Computed values

At the DFT-HSE06 level, ordered Sn0.4Si0.3Ge0.3 (Cm, #8) shows a volume of 26.3 Å³/atom.
According to DFT-PBEsol, CaGa2PdZn (I-4m2, #119) has a volume of 18.4 Å³/atom.
According to r2SCAN+D3(BJ), SSeTe2Zr2 (P3m1, #156) has a lowest optical phonon at the zone centre (negative if imaginary) of 23.83 cm⁻¹.
According to GFN1-xTB (tight binding), AlB4N3P2 (R3m, #160) (biaxially strained by -3% in the (0001) plane) has a volume of 9.1 Å³/atom.
At the DFT-HSE06 level, Ag3PO4 (I-42m) shows a theoretical band gap of 1.67 eV.
At the DFT-r2SCAN level, chalcopyrite copper gallium ditelluride (I-42d, #122) (uniaxial strain ε = +1.5% along [001]) shows an energy relative to the unstrained cell of 0.958 meV/atom and a uniaxial stress, positive in tension of 0.758 GPa.
At the DFT-r2SCAN level, MgSSeTe2Zn3 (Amm2, #38) shows a density of 4.739 g/cm³, a mean distance to the nearest neighbour of 2.485 Å, a lattice constant a of 4.200 Å, a lattice constant b of 8.311 Å, a lattice constant c of 11.78 Å and a mean distance from S to its 4 nearest neighbours of 2.426 Å.
At the HISS+SOC level, CaMgZnAl (F-43m) (at 1.5 GPa) (remark: without LO-TO splitting) shows a top optical phonon of 270 cm-1.
According to PBEsol+D3(BJ)-ATM, ordered Al0.75In0.25O (Amm2, #38) has a static permittivity of 9.4.
According to SOGGA, CaFr2H4 (I4/mmm, #139) has a lowest optical phonon at the zone centre (negative if imaginary) of 40.17 cm⁻¹, a mean electronic relative permittivity of 3.875, a long-wavelength refractive index (mean over directions) of 1.968 and a birefringence (extraordinary less ordinary index) of -0.026.
According to r2SCAN+rVV10, Ge3O8Pb (Cmmm, #65) (remark: doubtful: it includes the strain energy of another functional's geometry) has an energy of formation of -1.64 eV/atom.
According to DFT (LDA), Pt2Mo-type MoNi2 (Immm, #71) has a density of states within about 0.2 eV of the Fermi level of 0.716 states/eV per atom and a mean Fermi velocity of 3.855 10⁵ m/s.